DFT results

| crystal | case | method | remark | reactive chemisorption energy, gas-phase reference (negative = exothermic) [eV] |
|---|---|---|---|---|
| SOCl2 on a Si(100)-(2×1) slab whose dimers each hold one OH and one H, with all OH on the same side of the row | coverage 0.85 per nm², reacted: split into SCl2 (unbound) and O (on Si), 1 S-O bond opened | HSE06-D3//r2SCAN+rVV10 | not checked against measurements; other products may be lower | -2.84 |
| Cl2 on bare alpha-Al2O3(0001) | coverage 0.73 per nm², reacted: split into Cl (on O) and Cl (on Al), 1 Cl-Cl bond opened | HSE06-D3//r2SCAN+rVV10 | not checked against measurements; other products may be lower | -0.98 |
| SiH3(NMe2) adsorbed on fluorinated wurtzite ZnO(10-10), with 11.9 F per nm² | coverage 0.75 per nm², reacted: split into SiC2H8N (on O) and H (on Zn), 1 Si-H bond opened | ωB97M-V//r2SCAN+rVV10 | not checked against measurements; the surface is metastable, as it has a lower form; other products may be lower | -1.54 |
| Cr(CO)6 adsorbed on Ru(0001), with a quarter layer of O in hcp hollows (2×2) | coverage 0.99 per nm², reacted: split into CrC5O5 (on Ru) and CO (on Ru), 1 Cr-C bond opened | rev-vdW-DF2 | not checked against measurements; other products may be lower | -2.95 |
| SiCl2 adsorbed on Si0.5Ge0.5(100)-(2×1), with one H on each dimer atom | coverage 0.82 per nm², reacted: its Si on 1 Ge and 1 Si, inserted into a surface bond, and in the surface 1 Ge-Si bond opened | HSE06-D3//r2SCAN+rVV10 | not checked against measurements; one random arrangement of the alloy; other products may be lower | -2.36 |
| CF2 adsorbed on bare monoclinic HfO2(001) | coverage 0.95 per nm², reacted: split into CF (on Hf and O) and F (on Hf), 1 C-F bond opened | RPBE-D3//r2SCAN+rVV10 | not checked against measurements; the surface is metastable, as it has a lower form | -3.62 |
| acetylacetone (enol) adsorbed on bare rutile TiO2(110) | coverage 0.87 per nm², reacted: split into C5H7O2 (on Ti) and H (on O), 1 O-H bond opened | r2SCAN+rVV10 | depends on the slab's thickness; other products may be lower | -2.30 |
| SiCl4 adsorbed at the bare (110) facet of GaP | coverage 0.80 per nm², reacted: split into SiCl3 (on P) and Cl (on Ga), 1 Si-Cl bond opened | ωB97M-V//r2SCAN+rVV10 | the same calculation in r2SCAN+rVV10 missed its lab check; other products may be lower | -1.54 |